First-principles data

Formula & Case & Theory & Remark & min. Ti-Si bond distance [Å] & Longest Ti–Si bond [Å] & Substrate–adsorbate bond distance d(Ti–Cl) [Å] \\
\hline
bare C54-TiSi2(001) & surface Ti atom (bonded to 8 Si, and to Cl of the adsorbate; 0.1 Å above the adsorbate-free surface's top heavy atom; one of 2 alike) beside reacted SOCl2 (split into S (on Si and Ti), O (on Si and Ti) and 2 × Cl (on Ti)), coverage 0.64 per nm² & r²SCAN+rVV10 & the thin slab distorts; the surface is metastable, as it has a lower form; other products may be lower & 2.61 & 3.00 & 2.26 \\